DFT results

RbCdP (space group I41md) | HSEsol | calculated band gap 0.24 eV
P4O6 (phosphorus trioxide) (space group Cmcm, No. 63) | r²SCAN+D4 | magnetic moment 0.00 μB per atom
BaZnOS (barium zinc oxysulfide) (space group Cmcm, No. 63) | DFT (PBE) | density 5.22 g/cm³ | energy above competing phases -23 meV/atom | cohesive energy 4.09 eV/atom
Fe4Pt9Au3 (space group P4/mmm, No. 123) | DFT (r2SCAN) | magnetic moment 0.00 μB per atom
UCoGa5 (space group P4/mmm, No. 123) | DFT (PBE) | density 8.90 g/cm³ | energy above competing phases -54 meV/atom | cohesive energy 3.81 eV/atom | states at Fermi level 0.50 per eV per atom; vs measured: density = 8.88 g/cm³ (HoGa5Co type, single crystal, X-ray density, X-ray diffraction)
LuTaN2 (space group R3m, No. 160) | DFT (r2SCAN) | density 13.60 g/cm³ | cohesive energy 7.07 eV/atom
Se11Br2 (space group C2, No. 5) | r²SCAN+rVV10 | volume 28.0 Å³ per atom
CsKNi2F6 (space group P4/mmm, No. 123) | r²SCAN+U | formation energy -2.62 eV per atom